Calculations on cyclo[C(CHCH)CHCHCHCH]* → cyclo[C(CHCH)CCHCHCH]* + H* on Ir(211) with r2SCAN+rVV10//rev-vdW-DF2 (remark: not checked against measurements) yield a reaction energy for separately adsorbed reactants and products of -0.46 eV. Calculations on the reaction [C6H4N3]* + Hf(NMe2)4 → NMe2* + [C6H4N3]Hf(NMe2)3 (Hf(NMe2)4 = tetrakis(dimethylamido)hafnium) at a full inhibitor layer of benzotriazole (bound by benzotriazole + OH* → C6H4N3* + H2O; 2.1 per nm²) on a-SiO₂ (4.1 OH/nm²) (1.45 nm² of surface per supercell) with ωB97M-V//r2SCAN+rVV10 (remark: not checked against measurements; one patch of a glass that a learned potential made; the slab has a lower form) yield a final-state energy with products adsorbed, relative to reactants at infinite separation of -1.91 eV and an overall energy change of reaction from isolated reactants to isolated products of -0.53 eV.